LC-ωPBE-D3(BJ)/SMD//B3LYP-D4 with no outer waters gives the complexation reaction [CoF2(H2O)4] + F⁻ → [CoF3(H2O)2]⁻ + 2 H2O in water (remark: the same calculation in ωB97M-V/SMD missed its lab check; the method's mean absolute error on like measurements is 8.8 log units) a log10 of the binding constant at 25 °C of 11.0.
PBE0-D3(BJ)/SMD//B3LYP-D4 with no outer waters predicts that the conversion of aqueous [Co(H2O)6]²⁺ to [Co(C3H6NO3)(H2O)4]⁺ with uptake of one C3H6NO3⁻ and loss of 2 H2O (ligand, in any protonation state: L-serinate) (remark: the same calculation in ωB97M-V/SMD missed its lab check; the method's mean absolute error on like measurements is 8.8 log units) has a log10 of the binding constant at 25 °C of 13.9.